a-GaZnO (Ga:Zn = 2:1), nearest metal to an H on metal at an O vacancy holding one H (charge +1)
functional: LAK on r2SCAN geometries
remark: such values missed their lab check; a learned potential made the glass; some sites include a lasting rearrangement of the glass
⁷¹Ga QCC magnitude (C_Q), avg. of 23 sites where the metal is Ga: 18.6 MHz
⁷¹Ga QCC magnitude (C_Q), min. of 23 sites where the metal is Ga: 8.6 MHz
upper end of the range of unsigned ⁷¹Ga quadrupole couplings C_Q at 23 such gallium sites: 28.4 MHz
std. dev. (1σ) of abs(C_Q) for ⁷¹Ga over 23 sites where the atom is Ga: 6.1 MHz
mean magnitude of the ⁷¹Ga quadrupole coupling constant C_Q over the 18 sites bonded to 3 O and 1 H: 19.3 MHz
mean magnitude of the ⁷¹Ga quadrupole coupling constant C_Q over the 5 sites bonded to 4 O and 1 H: 15.7 MHz